DFT results

| Formula | Symmetry | Case | Method | Result |
|---|---|---|---|---|
| theta-copper dialuminide | No. 140 | spin-orbit: if heavy | DFT (r2SCAN) | minimum over directions of the phonon-limited resistivity ρ at 300 K (r2SCAN, with SOC correction if any) 5.42 μΩ·cm; ρ_max/ρ_min over directions (r2SCAN, SOC-corrected where applicable) 1.04; phonon-limited resistivity at 77 K from the Ziman formula (r2SCAN, including any spin-orbit correction) 0.68 μΩ·cm; temperature coefficient of the phonon-limited resistivity at 300 K (r2SCAN, with any spin-orbit correction) 0.382 % per K; r2SCAN Drude scattering time τ of electrons at 300 K, including any SOC correction 11.5 fs; bare plasma frequency from the r2SCAN functional, after any correction for spin-orbit effects 8.72 eV |
| As4 Si27 | No. 217 | - | r2SCANh | ΔHf -0.01 eV atom⁻¹ |
| Nb1 Rb1 Se3 | No. 19 | - | r2SCAN+rVV10 | shear modulus μ 14 GPa; Young's modulus of elasticity 35 GPa |
| Pb2FeOsO6 | Imma | - | hybrid DFT (HSE06) | ΔHf -1.09 eV atom⁻¹ |
| MoSi₂ (molybdenum disilicide) | No. 62 | - | DFT (r2SCAN) | computed electronic band gap 0.00 eV |
| Ba1 Ca1 Mg1 N4 W1 | No. 2 | - | DFT (r2SCAN) | mean atomic volume 15.7 Å3/atom |
| Be3 Te4 Zn1 | No. 215 | - | r2SCAN+rVV10 | D_calc 5.26 g/cc; formation energy with respect to competing phases 17 meV/atom; atomisation energy per atom 3.38 eV atom⁻¹ |
| Ir1 Re1 | No. 51 | - | DFT (r2SCAN) | D_calc 21.98 g/cc; formation energy with respect to competing phases -70 meV/atom; atomisation energy per atom 7.65 eV atom⁻¹; D(EF) 0.45 per eV per atom |